First-principles data

| formula | symmetry | system | theory | remark | Griffith mode-I fracture toughness (lowest over the crack front's directions) [MPa m^0.5] | Griffith mode-I fracture toughness (highest over the crack front's directions) [MPa m^0.5] |
|---|---|---|---|---|---|---|
| TiN | Fm-3m, No. 225 | brittle cleavage parallel to the (210) crystallographic plane | DFT (r2SCAN) | this method missed its lab check; r2SCAN probably overstates the clean faces' magnetism; leaves out plastic flow and lattice trapping | 1.54 | 1.57 |